Simulation summary

According to DFT-r2SCAN, an O atom (bonded to 2 Ga and 2 Zn; 3.49 Å from the defect) at an O vacancy (charge +2; the missing O was bonded to 1 Ga and 2 Zn; nearest metals Zn at 2.6 Å, Zn at 2.8 Å, Zn at 2.9 Å, Ga at 2.9 Å and Ga at 3.5 Å) in amorphous-phase InGaZnO₄ (remark: such values missed their lab check; a learned potential made the glass) has a C_Q (e²qQ/h) of ¹⁷O of 3.28 MHz and a quadrupole asymmetry parameter η of 0.42. At the HSE06 on r²SCAN geometries level, an O atom (bonded to 1 In and 3 Zn; 3.38 Å from the defect) at an O vacancy (charge +2; the missing O was bonded to 3 In; nearest metals In at 1.9 Å, In at 2.1 Å, In at 2.6 Å, Zn at 2.9 Å and Zn at 3.3 Å) in amorphous In-Zn-O with In:Zn = 1:1 (remark: such values missed their lab check; a learned potential made the glass) shows a C_Q (e²qQ/h) of ¹⁷O of -2.29 MHz. At the HSE06 on r²SCAN geometries level, an O atom (bonded to 3 In and 1 Zn; 3.49 Å from the defect) at an O vacancy (charge +2; the missing O was bonded to 4 In and 1 Zn; nearest metals Zn at 2.2 Å, In at 2.5 Å, In at 2.6 Å, In at 2.7 Å and In at 2.8 Å) in amorphous In-Zn-O with In:Zn = 5:1 (remark: such values missed their lab check; a learned potential made the glass) shows a C_Q (e²qQ/h) of ¹⁷O of -3.33 MHz. At the LAK on r²SCAN geometries level, an O atom (bonded to 2 Ga and 1 Zn; 2.70 Å from the defect) at interstitial H (charge -1; as a hydroxyl; nearest metals Zn at 2.4 Å, Ga at 2.5 Å, In at 2.5 Å, In at 3.0 Å and Ga at 3.2 Å) in amorphous In-Ga-Zn-O (In:Ga:Zn = 2:2:1) (remark: such values missed their lab check; a learned potential made the glass; it may ionize in a larger cell; metals trap two of the electrons, and in HSE06 such forms are almost never as stable as charge +1) shows a C_Q (e²qQ/h) of ¹⁷O of 4.60 MHz. At the DFT-r2SCAN level, an O atom (bonded to 4 In at 2.07 to 2.54 Å) in amorphous In-Ga-Zn-O (In:Ga:Zn = 3:1:2) (defect-free, quenched sample 2) (remark: such values missed their lab check; a learned potential made the glass) shows a C_Q (e²qQ/h) of ¹⁷O of 3.19 MHz and a quadrupole asymmetry parameter η of 0.71. At the HSE06 on r²SCAN geometries level, an O atom (bonded to 2 In and 1 Ga; 3.52 Å from the defect) at an O vacancy holding two H (charge 0; as two H on metals; the missing O was bonded to 2 In and 2 Ga; nearest metals Ga at 2.1 Å, In at 2.1 Å, Ga at 2.2 Å, In at 2.5 Å and Ga at 3.3 Å) in amorphous In-Ga-O with In:Ga = 3:1 (remark: such values missed their lab check; a learned potential made the glass) shows a C_Q (e²qQ/h) of ¹⁷O of 4.72 MHz. At the DFT-r2SCAN level, an O atom (bonded to 3 Ga at 1.83 to 2.02 Å) in amorphous-phase Ga₂O₃ (defect-free, quenched sample 1) (remark: such values missed their lab check; a learned potential made the glass) shows a C_Q (e²qQ/h) of ¹⁷O of 4.95 MHz and a quadrupole asymmetry parameter η of 0.62. At the HSE06 on r²SCAN geometries level, an O atom (bonded to 1 In, 1 Ga and 1 Zn; 2.57 Å from the defect) at an O vacancy holding one H (charge +1; as H on metal; the missing O was bonded to 1 In, 1 Ga and 2 Zn; nearest metals Ga at 1.8 Å, Zn at 1.9 Å, In at 2.4 Å, Zn at 2.6 Å and Ga at 3.6 Å) in amorphous In-Ga-Zn-O (In:Ga:Zn = 1:3:2) (remark: such values missed their lab check; a learned potential made the glass) shows a C_Q (e²qQ/h) of ¹⁷O of 5.75 MHz. At the LAK on r²SCAN geometries level, an O atom (bonded to 3 Ga; 2.58 Å from the defect) at an O vacancy holding one H (charge -1; as H on metal; the missing O was bonded to 3 Ga; nearest metals Ga at 1.8 Å, Ga at 1.9 Å, Ga at 2.2 Å, Ga at 3.3 Å and Ga at 3.9 Å) in amorphous In-Ga oxide (In:Ga = 1:5) (remark: such values missed their lab check; a learned potential made the glass; metals trap two of the electrons, and in HSE06 such forms are almost never as stable as charge +1) shows a C_Q (e²qQ/h) of ¹⁷O of 5.87 MHz. At the LAK on r²SCAN geometries level, an O atom (bonded to 2 In and 1 Ga; 2.73 Å from the defect) at an O vacancy holding two H (charge 0; as two H on metals; the missing O was bonded to 2 In and 1 Zn; nearest metals In at 2.1 Å, In at 2.1 Å, Zn at 2.2 Å, In at 3.2 Å and Zn at 3.2 Å) in amorphous In-Ga-Zn-O (In:Ga:Zn = 5:1:3) (remark: such values missed their lab check; a learned potential made the glass) shows a C_Q (e²qQ/h) of ¹⁷O of 3.59 MHz. At the HSE06 on r²SCAN geometries level, an O atom (bonded to 2 In, 1 Ga and 1 Zn; 3.26 Å from the defect) at interstitial H (charge -1; as H on metal; nearest metals Zn at 1.7 Å, In at 1.9 Å, In at 2.6 Å, Zn at 2.7 Å and In at 3.0 Å) in amorphous In-Ga-Zn-O (In:Ga:Zn = 2:1:1) (remark: such values missed their lab check; a learned potential made the glass; usually not the lowest form at this charge; the sign means little, as η is near 1) shows a C_Q (e²qQ/h) of ¹⁷O of -0.60 MHz. According to HSE06 on r²SCAN geometries, an O atom (bonded to 1 Ga and 2 Zn at 1.82 to 1.96 Å) in amorphous In-Ga-Zn-O (In:Ga:Zn = 2:1:2) (defect-free, quenched sample 2) (remark: such values missed their lab check; a learned potential made the glass) has a C_Q (e²qQ/h) of ¹⁷O of -3.84 MHz.